Computed values

HSE run on 4H-SiC in P63mc, F on C's site next to vanadium (V, which isn't a vacancy) on Si's site, 4H polytype, charge +3, spin 1/2, on the quasi-cubic site of C and the quasi-cubic site of Si, about C1 symmetry, nucleus: Si with 4 C at 1.85 to 1.94 Å and 1 V at 2.62 Å, 2.62 Å from the atom with the most spin (remark: the isotropic part lacks core polarization) finished: principal ²⁹Si hyperfine value (smallest in size) = -31.5 MHz, principal ²⁹Si hyperfine value (middle in size) = -32.4 MHz, principal ²⁹Si hyperfine value (largest in size) = -35.4 MHz